Calculated properties

Task: estimate the HSE06 at r²SCAN's lattice result for a complex of a substitutional N dopant and a substitutional N dopant in cubic diamond (carbon) (defect charge 0, local symmetry D3d).
Answer: d_avg(N–C) for the second of two defect N atoms (3 C neighbors) 1.443 Å and interatomic distance d_N–C averaged over 3 C atoms adjacent to one member of the defect's N pair 1.443 Å